Computed values

* CoNi3Si4 in Pm, monoclinic, +2% uniaxial strain along [010]: PBEsol near-Fermi-level density of states (DOS, window half-width ≈ 0.2 eV) 0.282 states/eV per atom
* Mn6Mg2CN in P4/mmm, tetragonal: PBE near-Fermi-level density of states (DOS, window half-width ≈ 0.2 eV) 0.982 states/eV per atom, spin polarization P close to the Fermi level -30.35 %, largest on-site spin moment 1.812 Bohr magnetons
* Ni2MgGe in Fm-3m, on the lattice of Ni2MgSn: PBEsol near-Fermi-level density of states (DOS, window half-width ≈ 0.2 eV) 0.636 states/eV per atom, mean magnitude of the group velocity on the Fermi surface 4.985 10⁵ m/s, C11 87.77 GPa, C12 64.73 GPa, largest on-site spin moment 0.000 Bohr magnetons
* Pd3TeO6 in R3, rhombohedral: PBEsol (remark: doubtful) near-Fermi-level density of states (DOS, window half-width ≈ 0.2 eV) 0.407 states/eV per atom
* WNi in P4/mmm, tetragonal: r2SCAN near-Fermi-level density of states (DOS, window half-width ≈ 0.2 eV) 0.836 states/eV per atom, mean magnitude of the group velocity on the Fermi surface 4.357 10⁵ m/s
* Ti3VC2N2 in R-3m, +0.8% uniaxial strain along [0001]: PBE near-Fermi-level density of states (DOS, window half-width ≈ 0.2 eV) 0.413 states/eV per atom, strain-induced change in total energy 0.822 meV/atom, applied uniaxial stress (σ > 0 for tension) 3.509 GPa
* ordered Nb0.5Ta0.5B in P4/mmm, tetragonal: PBE near-Fermi-level density of states (DOS, window half-width ≈ 0.2 eV) 0.205 states/eV per atom, mean magnitude of the group velocity on the Fermi surface 5.365 10⁵ m/s, shear modulus (VRH average) 162.0 GPa, modulus of elasticity (Hill average) 398.2 GPa, C11 448.9 GPa, C12 199.8 GPa
* scandium monogermanide in Cmcm, orthorhombic: BLYP near-Fermi-level density of states (DOS, window half-width ≈ 0.2 eV) 0.527 states/eV per atom, mean magnitude of the group velocity on the Fermi surface 4.124 10⁵ m/s
* HgMnTe2 in P-3m1, trigonal, on the lattice of CdMnTe2: LDA near-Fermi-level density of states (DOS, window half-width ≈ 0.2 eV) 0.613 states/eV per atom, mean magnitude of the group velocity on the Fermi surface 4.894 10⁵ m/s, spin polarization P close to the Fermi level 16.45 %, largest on-site spin moment 4.094 Bohr magnetons
* Mg2HgZnO4 in P4mm, tetragonal: PBE (remark: doubtful) near-Fermi-level density of states (DOS, window half-width ≈ 0.2 eV) 0.046 states/eV per atom
* Ti3Co3Ge2Si in P-6, hexagonal: PBE near-Fermi-level density of states (DOS, window half-width ≈ 0.2 eV) 0.776 states/eV per atom
* ruthenium metal: r2SCAN near-Fermi-level density of states (DOS, window half-width ≈ 0.2 eV) 0.758 states/eV per atom, mean magnitude of the group velocity on the Fermi surface 7.133 10⁵ m/s
* CeAgSb2 in P4/nmm, tetragonal: PBEsol (remark: doubtful) near-Fermi-level density of states (DOS, window half-width ≈ 0.2 eV) 1.347 states/eV per atom, spin polarization P close to the Fermi level 78.03 %
* NbMoS4 in P-6m2, hexagonal, -1% uniaxial strain along [1-100]: PBEsol near-Fermi-level density of states (DOS, window half-width ≈ 0.2 eV) 0.423 states/eV per atom
* YCu2Ge2 in I4/mmm, tetragonal: SCAN near-Fermi-level density of states (DOS, window half-width ≈ 0.2 eV) 0.208 states/eV per atom
* La2SbO2 in I4/mmm, tetragonal, on the lattice of La2BiO2: PBEsol (remark: doubtful) near-Fermi-level density of states (DOS, window half-width ≈ 0.2 eV) 0.172 states/eV per atom
* Ag2CuBi in Pmm2, orthorhombic: PBE near-Fermi-level density of states (DOS, window half-width ≈ 0.2 eV) 0.380 states/eV per atom
* Co3NiSi4 in R3, rhombohedral, at 8 GPa: PBE near-Fermi-level density of states (DOS, window half-width ≈ 0.2 eV) 0.389 states/eV per atom
* Hf3Zr2C4N in Cm, monoclinic, -2% biaxial strain in the (100) plane: LAK near-Fermi-level density of states (DOS, window half-width ≈ 0.2 eV) 0.137 states/eV per atom
* GaAlNAs in R3m, rhombohedral, on the lattice of GaAlNSb: vdW-DF-cx near-Fermi-level density of states (DOS, window half-width ≈ 0.2 eV) 0.257 states/eV per atom
* Fe3Sn in Pm-3m, cubic: PBEsol near-Fermi-level density of states (DOS, window half-width ≈ 0.2 eV) 0.817 states/eV per atom, mean magnitude of the group velocity on the Fermi surface 2.494 10⁵ m/s, spin polarization P close to the Fermi level -48.43 %, shear modulus (VRH average) 71.35 GPa, modulus of elasticity (Hill average) 187.9 GPa, C11 222.1 GPa
* InGaNAs in Pm, monoclinic, -0.5% uniaxial strain along [010]: PBE+D4 near-Fermi-level density of states (DOS, window half-width ≈ 0.2 eV) 0.109 states/eV per atom
* Co6GeSi2 in P-62m, hexagonal, on the lattice of Pd6GeSi2: PBE near-Fermi-level density of states (DOS, window half-width ≈ 0.2 eV) 1.407 states/eV per atom, spin polarization P close to the Fermi level -80.43 %, largest on-site spin moment 1.463 Bohr magnetons
* NaCl-type indium(III) antimonide: r2SCAN near-Fermi-level density of states (DOS, window half-width ≈ 0.2 eV) 0.610 states/eV per atom, mean magnitude of the group velocity on the Fermi surface 9.670 10⁵ m/s